| Crystal | Space group | System | Theory | Remark | Result |
|---|---|---|---|---|---|
| ThMn12-type TiBe12 | - | - | PBEsol | - | DOS within ~0.4 eV of EF 0.212 states/eV per atom |
| ScTaAl2As2 | F222 | - | PET-OMAD-S (machine-learned potential) | - | mean atomic volume 16.6 A^3/atom |
| rhombohedral ScIn3O6 | R3, #146 | in the unit cell of In3GaO6 | mBJ | doubtful | orientationally averaged effective hole mass (harmonic average) 2.381 m_0 |
| orthorhombic Ni3Pt5 | Cmm2, #35 | biaxially strained by +2% in the (100) plane | LDA | - | calculated band gap Eg 0.00 eV |